Ge4C, film with its surfaces parallel to the (11-20) planes, parent-cubic {110} orientation, with a thickness of about 7 Å | DFT (LDA) | electron work function: 4.52 eV
Ti4TaRu (space group C2/m), substitutional hafnium impurity at the titanium site (Hf_Ti) (next to 1 Ru), 1-in-24 replacement | DFT-PBEsol | energy of substitution: 0.40 eV